Computed values

According to BEEF-vdW, Ca2AgGe2 [C2/m, No. 12] (remark: doubtful: it includes the strain energy of another functional's geometry) has a formation energy of -0.51 eV atom⁻¹.
According to PET-MAD-S 1.6 (machine-learned potential), Mg3CdZn2Te6 [Cm, No. 8] has a formation energy of -0.83 eV atom⁻¹.
At the LDA level, Ta2WO8 [Cm, No. 8] (remark: doubtful: it includes the strain energy of another functional's geometry) shows a formation energy of -2.91 eV atom⁻¹.
According to PET-OMat-S (machine-learned potential), Co3Pd5 [P4/mmm] has a formation energy of 0.01 eV atom⁻¹.
According to PET-MAD-S 1.6 (machine-learned potential), CdHgSeTe [P3m1, No. 156] has a formation energy of -0.43 eV atom⁻¹.
According to SevenNet-l3i5 (machine-learned potential), CuSbF6 (cuprous hexafluoroantimonate) [P3m1, No. 156] (remark: doubtful: it includes the strain energy of another functional's geometry) has a formation energy of -2.01 eV atom⁻¹.
At the LDA level, MoCu2 [I4/mmm, No. 139] (remark: doubtful: it includes the strain energy of another functional's geometry) shows a formation energy of 0.18 eV atom⁻¹.
According to MACE-MPA-0 (machine-learned potential), Ba2AlSnAs [P21/m, No. 11] has a formation energy of -0.72 eV atom⁻¹.
According to r2SCAN+D3(BJ), InSnSe [R-3m] has a formation energy of -0.37 eV atom⁻¹.
At the r²SCAN level, Ga2Si2S5O [Cm, No. 8] shows a formation energy of -0.85 eV atom⁻¹.
According to MACE-MPA-0 (machine-learned potential), hexagonal rhodium monoboride has a formation energy of -0.40 eV atom⁻¹.
According to HSE, MnNi6In [P4/mmm, No. 123] (remark: doubtful: it includes the strain energy of another functional's geometry) has a formation energy of -0.18 eV atom⁻¹.